Computed values

| Formula | System | Theory | Remark | Result |
|---|---|---|---|---|
| zinc-blende SiC | Sc_{C}, charge +3, Sc relaxed off the site, like an interstitial beside a vacancy | HSE06 | from a small supercell, whose images affect the defect strongly; rough, as an atom is too loosely held to be harmonic | k_stretch(Sc–Si) for the 2 nearest Si neighbouring Sc or its starting site 15.8 eV/Å²; k_stretch(Sc–C) for the 4 nearest C neighbouring Sc or its starting site 2.3 eV/Å²; longitudinal spring constant between scandium and its 3rd through 4th nearest silicon atoms among the neighbors of its relaxed and initial positions 5.1 eV/Å² |
| fluorinated m-HfO2(-111) at a coverage of 18.3 F atoms nm⁻² | C atom (in CH3; bonded to 3 H, and to Hf of the surface) of reacted InMe3 (split into C2H6In (on F) and CH3 (on Hf)), coverage 0.76 per nm² | HSE06 ΔSCF on r2SCAN+rVV10 geometries | not checked against measurements; the surface is metastable, as it has a lower form; other products may be lower | C 1s XPS chemical shift vs. gas-phase In(CH3)3 (C bonded to 3 H and In) 0.85 eV |
| gas-phase dissociation Mg(NH2)(NEt2) → Mg(NH2) + NEt2 | - | ωB97M-V//ωB97X-D3(BJ) | not checked against measurements | bond dissociation energy (BDE) at 0 K 3.10 eV |
| gaseous Ru(allyl)Cl(CO)2 | name: (allyl)dicarbonylchlororuthenium | binary-encounter-Bethe (BEB) theory on Hartree-Fock orbitals with an ωB97M-V threshold | not checked against measurements; Hartree-Fock's electronic state may differ from DFT's | total electron-impact ionization cross section Q_ion(70 eV) 19.8 Å²; total electron-impact ionization cross section Q_ion(100 eV) 19.7 Å²; total electron-impact ionization cross section Q_ion(200 eV) 16.1 Å²; total electron-impact ionization cross section Q_ion(500 eV) 9.74 Å²; total electron-impact ionization cross section Q_ion(1000 eV) 5.97 Å² |
| GaAs:Te (F-43m, N_Te = 6.9×10²⁰ cm⁻³, 3.12% of As sites) | periodic array of neutral dopants, at the undoped r2SCAN lattice, no spin-orbit coupling | HSE06 on r2SCAN geometries | this method missed its lab check | theoretical E_g(doped) − E_g(undoped), taken between host-like band edges 0.017 eV |
| the reaction NiCp2* → Ni(Cp)* + (Cp)* on Ni-terminated δ-Ni2Si(100) (axes b < a < c) | - | harmonic transition-state theory on r2SCAN+rVV10//rev-vdW-DF2 | the same calculation in rev-vdW-DF2 missed its lab check on barriers; DFT didn't follow the whole path; the saddle is mainly another motion than the bond's breaking | log10(k_1/s⁻¹), forward step, T = 200 °C 6.3; log10(k_1/s⁻¹), forward step, T = 300 °C 7.5; log10(k_1/s⁻¹), forward step, T = 400 °C 8.3; base-10 logarithm of the per-site reverse rate constant in s⁻¹ at 300 °C and unit coverages -14.6; log10 of the reactive sticking probability at 300 °C 0.0 |
| Si(111), with one H on each top Si atom | etch step (*Si)GeH(OH)2 + HF(g) → *SiH + GeHF(OH)2(g) (HF breaking the last Ge-Si back bond), 1.15 nm² cell | transition-state theory on ωB97M-V//r2SCAN+rVV10 with a CCSD(T) cluster correction | r2SCAN+rVV10 missed its lab check on barriers | log10 of the gas-surface reaction rate per open site in s⁻¹ at 1 Torr and 25 °C, gas phase as the initial state -26.2; log10 of the gas-surface reaction rate per open site in s⁻¹ at 1 Torr and 250 °C, gas phase as the initial state -13.9; log10 of the gas-surface reaction rate per open site in s⁻¹ at 1 Torr and 600 °C, gas phase as the initial state -7.3; log10 of the kinetic constant in s⁻¹ for the adsorbed molecule passing over the barrier at 25 °C -22.6; log10 of the kinetic constant in s⁻¹ for the adsorbed molecule passing over the barrier at 250 °C -7.5; log10 of the kinetic constant in s⁻¹ for the adsorbed molecule passing over the barrier at 600 °C 0.6 |
| adsorbed AlH(CH3)2F on Al-terminated RuAl(100) carrying 13.0 pre-adsorbed F per nm² | 1.07 nm² cell | r2SCAN+rVV10//rev-vdW-DF2 | the same calculation in rev-vdW-DF2 missed its lab check on clean surfaces; the surface itself rearranges; the layer rearranges into a higher form than its reference, and a lower one may exist | ΔE_form (ref. Al(s), CH4(g), HF(g), H2(g)) -0.72 eV |
| cleavage of the Ge–H bond in the SiGe cluster model Ge(SiH3)2F–H by HF in aqueous solution | 3 further explicit waters, etchant at 1 mol/L, associative path | PBE0-D3(BJ)/SMD//B3LYP-D4 | this method missed its lab check; the change with temperature is unreliable; ωB97M-V's barriers for Ge and SiGe are far above those from measured etch rates | log10 of the reaction rate per bond in 1/s from the Eyring equation at 80 °C with 1 M etchant -5.5 |
| gaseous Rh(CO)(PH3) | name: carbonyl(phosphine)rhodium | binary-encounter-Bethe (BEB) theory on Hartree-Fock orbitals with an ωB97M-V threshold | not checked against measurements; Hartree-Fock's electronic state may differ from DFT's | total electron-impact ionization cross section Q_ion(50 eV) 12.4 Å²; total electron-impact ionization cross section Q_ion(70 eV) 13.1 Å²; total electron-impact ionization cross section Q_ion(100 eV) 12.8 Å²; total electron-impact ionization cross section Q_ion(200 eV) 10.4 Å²; total electron-impact ionization cross section Q_ion(500 eV) 6.22 Å²; total electron-impact ionization cross section Q_ion(1000 eV) 3.80 Å² |
| clean Ag(111) | ordered monolayer of the phosphonic acid C12H27O3P (R-PO(OH)2 → RPO3H* + ½ H2, R = dodecyl) | r2SCAN+rVV10 on rev-vdW-DF2 geometries | this kind of calculation missed its lab check | energetically most favorable coverage on a per-molecule basis (out of 3.47, 3.97 and 4.63) 3.97 molecules/nm² |
| interstitial F atom at the TiN(111)/Al3Sc(111) coincidence interface with Ti termination on the TiN side | one solute atom per 0.87 nm², matched at 1:4 surface cells, rotated by 0°, TiN strained by -3.4% and -3.4% | RPBE | the same calculation in r2SCAN missed its lab check; an idealized interface, with no sites tried inside the TiN; the conductor would break within itself first | Rice-Wang strengthening energy per solute atom (positive = strengthening, negative = embrittling), solute remaining on the Al3Sc surface -2.05 eV |